Computed values

Task: estimate the WC result for AuPd5 (010) (Cmmm, #65) (11.7 Å film).
Answer: work function 5.12 eV

Task: estimate the DFT-PBEsol result for PdCs2S2 (100) (Cmc2_1, #36) (3.7 Å film).
Answer: electron affinity 2.87 eV